DFT results

LDA predicts that the (100) surface of Zn5Se4Te (I-4m2) (8.3 Å film) has an E_vac − E_CBM of 3.89 eV.
PBEsol predicts that a 2D slab of InAlGaSe₂S (remark: doubtful) has an E_vac − E_CBM of 3.82 eV.
PBEsol gives a (112̄0)-oriented Cd₅S₃Se₂ surface (R3m, rhombohedral) (6.3 Å film) an E_vac − E_CBM of 4.15 eV.
WC predicts that a (112̄0)-oriented Zn₂SeTe surface (P3m1, trigonal) (6.1 Å film) has an E_vac − E_CBM of 3.51 eV.
LDA gives the (100) surface of Zn3STe2 (I-4m2) (6.3 Å film) an E_vac − E_CBM of 3.89 eV.
PBEsol predicts that a (010)-oriented surface of Au₂O₃ (gold oxide) (Fdd2, orthorhombic) (9.6 Å film) has an E_vac − E_CBM of 6.34 eV.
PBEsol gives the (110) surface of zinc-blende SiGe (F-43m) (3.9 Å film, hydrogen-capped) an E_vac − E_CBM of 2.89 eV.
PBEsol+D3(BJ) gives a (100)-oriented theta-Al₂O₃ surface (5.8 Å film) an E_vac − E_CBM of 2.97 eV. In experiments on Al2O3 (phase not stated), the electron affinity is 1 eV.
PBE gives the (11-20) surface of Al5P3As2 (R3m) (7.9 Å film) an E_vac − E_CBM of 4.46 eV.
LDA gives a (112̄0)-oriented GaBP₂ surface (R3m, rhombohedral) (7.1 Å film) an E_vac − E_CBM of 4.84 eV.
LDA predicts that a sheet of Ga8Se7S (Cm) (1 layer) has an E_vac − E_CBM of 4.09 eV.
PBEsol gives a (010)-oriented SnSiO₄ surface (Cmmm, orthorhombic) (13.0 Å film) an E_vac − E_CBM of 5.95 eV.
PBE predicts that the (11-20) surface of InGaPAs (R3m) (6.2 Å film) has an E_vac − E_CBM of 4.62 eV.
r2SCANh predicts that the (100) surface of monoclinic InGaO3 (C2/m) (19.1 Å film) has an E_vac − E_CBM of 4.27 eV.
PBEsol gives a 2D slab of HfSn₂S₅Se an E_vac − E_CBM of 5.57 eV.
PBEsol predicts that a (101̄0)-oriented wurtzite ZnTe surface (7.4 Å film) has an E_vac − E_CBM of 3.45 eV. Experiment gives ZnTe (zincblende, F-43m) an electron affinity of 3.53 eV (300 K).